First-principles data

| crystal | system | theory | remark | core-level C 1s binding-energy shift (relative to C bonded to 2 O in gaseous CO2) [eV] |
|---|---|---|---|---|
| monoclinic HfO2(-111) hydroxylated to 2.3 bridged and 2.3 terminal OH groups/nm² | C atom (bonded to 2 O, and to O and Hf of the surface) of intact adsorbed CO2, at a coverage of 0.76/nm² | PBEsol ΔSCF on r2SCAN+rVV10 geometries | not checked against measurements; at best metastable, as a reacted form is lower; less sure, as electrons probably drifted into a level that the hole pulls down | -2.81 |